Computed values

| Compound | Symmetry | Functional | Mean Zn–neighbor distance (12 nearest neighbors) [Å] | Mean Pt–neighbor distance (12 nearest neighbors) [Å] |
|---|---|---|---|---|
| Ni3ZnPt2 | C2/m | GGA-PBE | 2.630 | 2.645 |